| Compound | Space group | Case | Theory | Substitution energy [eV] |
|---|---|---|---|---|
| La3GeS2 | P-3m1 | Bi-on-Ge substitution, substitution level 1/4 | PET-OMat-S (machine-learned potential) | -0.01 |
| glaserite-type K1.5Na0.5MoO4 | P-3m1 | N-on-O substitution (3-fold site), substitution level 1/24 | DFT-r2SCAN | 5.24 |